Calculated properties

At the r2SCAN meta-GGA level, the (111) surface of CoAl (space group Pm-3m) (16.3 Å slab, with a stepped cut in a cell of 3.99 × 6.91 Å, for the outermost Co atom) shows a QTAIM atomic charge of -1.32 e and a shortest cobalt-aluminum distance of 2.262 Å.
At the r2SCAN meta-GGA level, MoP(0001) surface (space group P-6m2) (WC-type structure, 15.9 Å slab, cut between atomic planes 1.59 Å apart, with P outermost on one side and Mo on the other, reconstructed in a cell of 6.47 × 6.47 Å at 60°, on the side cut with P outermost, for the outermost P atom) shows a QTAIM atomic charge of -0.39 e and a shortest phosphorus-molybdenum distance of 2.435 Å.